HSE06 hybrid DFT run on Bi₂TeO₆ (space group Cmce), P = 3 GPa finished: theoretical minimum direct band gap = 2.903 eV, median of the optical transition energies = 8.416 eV
vdW-DF2 run on C₂₀H₁₄N₂ (space group P1̄), P = 2 GPa finished: theoretical minimum direct band gap = 2.094 eV
HSE06 hybrid DFT run on Mg₂PbCl₆ (space group P3̄1m), ε_biax = +3% in the (0001) plane finished: theoretical minimum direct band gap = 5.143 eV, strain energy Es = 8.236 meV/atom, average in-plane stress (tensile positive) = 1.750 GPa
DFT (PBEsol) run on AgHgSI (space group Pmma), ε_biax = +0.8% in the (001) plane (remark: doubtful: it relaxed to a cell whose proportions differ from the given one's by over 8%) finished: theoretical minimum direct band gap = 1.265 eV
B3LYP run on As₂Se₃ (space group C2/m) finished: theoretical minimum direct band gap = 1.497 eV; vs lab value: As2Se3 (phase not stated): smallest direct gap 2.0 eV (single crystal, 300 K, optical absorption)
B3LYP run on InAlZnO4 (space group R3m) finished: theoretical minimum direct band gap = 3.967 eV
HSE06 hybrid DFT run on Sr₂CaGa₂As₄ (space group C2/m), (001) plane strained biaxially by -3.6%, remaining dimensions unchanged finished: theoretical minimum direct band gap = 0.482 eV
r²SCAN+D3(BJ) run on ordered Bi₂S₀.₅Te₂.₅ (space group Cm), +1.5% shear deformation between [010] and [001] finished: theoretical minimum direct band gap = 0.692 eV
r²SCAN+rVV10 run on ZnPb3Se2Te2 (space group R3m) finished: theoretical minimum direct band gap = 1.172 eV
HSE06 hybrid DFT run on β-MoSi2 (space group P6422) finished: theoretical minimum direct band gap = 1.137 eV, median of the optical transition energies = 3.961 eV
r²SCAN+rVV10 run on Sc3Y2Ga2N7 (space group R3m), -1.2% biaxial strain in the (0001) plane finished: theoretical minimum direct band gap = 1.300 eV
HSE06+D3(BJ) run on HfTiZr₂S₈ (space group C2) finished: theoretical minimum direct band gap = 1.567 eV
r²SCANh run on Mg2CdZn2Se5 (space group I-4m2), +2.4% uniaxial strain along [100] finished: theoretical minimum direct band gap = 2.587 eV
r2SCAN meta-GGA run on C₁₀H₁₀Br₄N₂Pt (space group C2/m) finished: theoretical minimum direct band gap = 0.795 eV
evGW0@r²SCAN run on C₅FeO₅ (space group C2/c), ε_biax = -1% in the (001) plane finished: theoretical minimum direct band gap = 6.808 eV
DFT (PBEsol) run on Al₂Sn₂O₇ (space group C2/c) finished: theoretical minimum direct band gap = 2.144 eV